{"compound": "gallium nitride (GaN)", "system": "pair made of a cadmium-for-gallium substitution and a fluorine-for-nitrogen substitution, charge 0, spin 1/2, about C1 symmetry, nucleus: Ga with 3 N at 1.94 to 1.96 Å, with the most spin", "method": "DFT-HSE06", "remark": "this charge is never the stable one", "CQ(⁶⁹Ga) [MHz]": 35.3, "nuclear quadrupole coupling asymmetry η": 0.28, "spin density integrated over the atom's Voronoi cell [electrons]": 0.314, "s-projected spin magnetization within the atom's PAW sphere [electrons]": 0.083, "p-orbital spin population in the atom's PAW sphere [electrons]": 0.118, "d-projected spin magnetization within the atom's PAW sphere [electrons]": 0.005}
{"compound": "β-Ga2O3", "space_group": "C2/m", "system": "Ca on Ga's site next to a vacancy of O, charge +3, spin 1, on the Ga site with 4 O at a mean 1.84 Å and the O site with 3 Ga at a mean 1.91 Å, about C1 symmetry, nucleus: Ga with 4 O at 1.81 to 1.91 Å, 1.91 Å from the atom with the most spin, mean of 2 alike", "method": "r2SCAN on HSE06 geometries", "CQ(⁶⁹Ga) [MHz]": 29.0, "spin density integrated over the atom's Voronoi cell [electrons]": -0.008}